formula, symmetry, system, method, remark, result
VTaTi2Si4, "Pmm2, orthorhombic", -, PET-OMat-S (machine-learned potential), -, compression modulus 130 GPa
Zn2HgSeTe2, "P3m1, trigonal", +3% biaxial strain in the (10-10) plane, PBEsol, without LO-TO splitting, highest Γ-point phonon frequency 199 1/cm